First-principles data

LAK ΔSCF on r2SCAN geometries gives the O atom (of those within 4 Å) whose 1s level changes most at an O vacancy holding one H (charge -1; with two electrons trapped on metals) in amorphous 1:1:4 indium-gallium-zinc oxide (remark: not checked against measurements; a learned potential made the glass; most sites may ionize in a larger cell; some sites include a lasting rearrangement of the glass; most sites are probably less stable than at charge +1) a site-to-site variation (1σ) in the O 1s core-level shift across 22 sites of 0.56 eV. r2SCAN ΔSCF gives a hydroxyl's O at interstitial H (charge +1) in amorphous indium zinc oxide with an atomic In:Zn ratio of 1:1 (remark: a learned potential made the glass; some sites aren't minima in HSE06; some sites include a lasting rearrangement of the glass) a site-to-site variation (1σ) in the O 1s core-level shift across 28 sites of 0.39 eV. r2SCAN ΔSCF predicts that a hydroxyl's O at interstitial H (charge +1) in amorphous 1:3:6 indium-gallium-zinc oxide (remark: a learned potential made the glass; some sites aren't minima in HSE06; some sites include a lasting rearrangement of the glass) has a site-to-site variation (1σ) in the O 1s core-level shift across 31 sites of 0.45 eV. LAK ΔSCF on r2SCAN geometries predicts that the O atom (of those within 4 Å) whose 1s level changes most at interstitial H (charge -1) in amorphous indium gallium oxide with an atomic In:Ga ratio of 1:5 (remark: not checked against measurements; a learned potential made the glass; some sites include a lasting rearrangement of the glass; most sites probably have a lower form) has a site-to-site variation (1σ) in the O 1s core-level shift across 32 sites of 0.42 eV. HSE06 ΔSCF on r2SCAN geometries predicts that a hydroxyl's O at interstitial H (charge +1) in amorphous 3:1:2 indium-gallium-zinc oxide (remark: a learned potential made the glass; some sites aren't minima in HSE06; some sites include a lasting rearrangement of the glass) has a site-to-site variation (1σ) in the O 1s core-level shift across 29 sites of 0.38 eV. LAK ΔSCF on r2SCAN geometries predicts that a hydroxyl's O at interstitial H (charge -1; with two electrons trapped on metals) in amorphous In-Zn oxide (In:Zn = 1:3) (remark: a learned potential made the glass; most sites may ionize in a larger cell; most sites include a lasting rearrangement of the glass; most sites are probably less stable than at charge +1) has a site-to-site variation (1σ) in the O 1s core-level shift across 29 sites of 0.45 eV. r2SCAN ΔSCF gives the O atom (of those within 4 Å) whose 1s level changes most at an O vacancy holding one H (charge +1) in amorphous In-Ga-Zn oxide (In:Ga:Zn = 2:1:1) (remark: not checked against measurements; a learned potential made the glass; some sites include a lasting rearrangement of the glass) a site-to-site variation (1σ) in the O 1s core-level shift across 24 sites of 0.37 eV. HSE06 ΔSCF on r2SCAN geometries gives a hydroxyl's O at an O vacancy holding two H (charge +2) in amorphous gallium zinc oxide with an atomic Ga:Zn ratio of 2:1 (remark: a learned potential made the glass; some sites include a lasting rearrangement of the glass) a site-to-site variation (1σ) in the O 1s core-level shift across 8 sites of 0.50 eV. LAK ΔSCF on r2SCAN geometries gives a hydroxyl's O at interstitial H (charge +1) in amorphous In₂O₃ (remark: a learned potential made the glass; some sites aren't minima in HSE06; some sites include a lasting rearrangement of the glass) a site-to-site variation (1σ) in the O 1s core-level shift across 29 sites of 0.38 eV. LAK ΔSCF on r2SCAN geometries predicts that a hydroxyl's O at interstitial H (charge +1) in amorphous In-Zn oxide (In:Zn = 1:5) (remark: a learned potential made the glass; some sites include a lasting rearrangement of the glass) has a site-to-site variation (1σ) in the O 1s core-level shift across 27 sites of 0.39 eV.